Sc2BiSe5 (C2/m) by r2SCAN+rVV10 => theoretical bandgap energy 0.80 eV